Calculated properties

formula & space group & functional & remark & formation energy [eV/atom] \\
\hline
ZnCuP (zinc copper phosphide) & P6̄2m & DFT-PBEsol & - & 0.0 \\
CaCd₃F₈ (calcium cadmium fluoride) & Pm3̄m & DFT-PBEsol & - & -2.6 \\
La-Pd-Ga compound LaPdGa₆ & P4/mmm & DFT-PBEsol & - & -0.6 \\
V-Au compound V₅Au & Cmmm & RPA@r2SCAN & - & 0.0 \\
Y-Ir-Ni-Al compound Y₃IrNi₂Al₃ & P6̄2m & hybrid DFT (HSE06) & doubtful: it includes the strain energy of another functional's geometry & -0.7 \\
Na₂AcYTe₃S & Pm & hybrid DFT (HSE06) & doubtful: it includes the strain energy of another functional's geometry & -1.6 \\
ScAuS2 & P3m1 & DFT (r2SCAN) & - & -1.2 \\
Ti-Cu compound Ti₃Cu₂ & I4/mmm & DFT (r2SCAN) & - & -0.1 \\